Calculated properties

| compound | symmetry | system | method | remark | result |
|---|---|---|---|---|---|
| ZrHf3Se8 | R-3m | - | HSE06+D3(BJ) | doubtful: it includes the strain energy of another functional's geometry | formation energy from the elements -1.52 eV per atom |
| MnCs2F5 | P4/mmm | (001)-plane biaxial strain: +1.5%, cell clamped out of plane | DFT (PBEsol) | not the ground state | mean NN distance 2.215 Å; minimum first-shell coordination distance d_min of Mn 1.864 Å; distance from manganese to the furthest atom in its first coordination sphere 1.864 Å |